First-principles data

Ruddlesden-Popper Sr2ZrO4, (001) film at +2% biaxial strain, space group P42/ncm, the ideal Ruddlesden-Popper cell's axes a ≤ b, single domain at 0 K and fixed strain by DFT-LDA (remark: not checked against measurements) -> avg. static dielectric constant κ 23.5, static dielectric constant perpendicular to the film 13.4, static relative permittivity along the a axis 28.5, static permittivity in the b direction 28.5, static k value in the c direction 13.4